compound, system, functional, remark, result
regular near-interface Ge-Ge bond in a nitrided-GeO2/Ge(001) stack, "1.1 Å into the Ge from interface 2, at a site bonded to 3 Ge + 1 N", TASK, one site in one model; one charge is only metastable; the same calculation in HSE06 missed its lab check, transition level above valence band of Ge (+2/0) -0.94 eV
a regular Ge-Si bond near the interface of SiO2 on Ge(001), "0.2 Å into the amorphous SiO2 from interface 2, at a site bonded to 2 Ge + 1 O + 1 Si", TASK, one site in one model; one charge is only metastable; a lower state of another sort isn't counted; includes a wider rearrangement of the stack; the defect moves or rebonds away from this site; the same calculation in HSE06 missed its lab check, transition level above valence band of Ge (+1/0) -0.98 eV
interstitial O near the interface of Al2O3 on Ge(001), "0.1 Å into the amorphous Al2O3 from interface 2, the lower (001) face of Ge against Al2O3, bonded to 1 Al + 2 Ge at charge 0, bonded to 2 Ge at charge -2", HSE06, one site in one model; a metastable level; includes a wider rearrangement of the stack; its rebonding leaves an atom further out short of a bond; the defect moves or rebonds away from this site; not converged with the cell's size; this method missed its lab check, transition level above valence band of Ge (-1/-2) 0.45 eV; transition level below conduction band of Ge (-1/-2) 0.22 eV; transition level above valence band of amorphous Al2O3 (-1/-2) 2.70 eV; transition level below conduction band of amorphous Al2O3 (-1/-2) 2.73 eV
near-interfacial oxygen vacancy in the HfO2/Ge(001) system, d = 0.4 Å from interface 1 (upper Ge(001)/a-HfO2 interface) into amorphous HfO2, HISS, one site in one model; a metastable level in HSE06; includes a wider rearrangement of the stack; the same calculation in HSE06 missed its lab check, transition level above valence band of Ge (-1/-2) 0.86 eV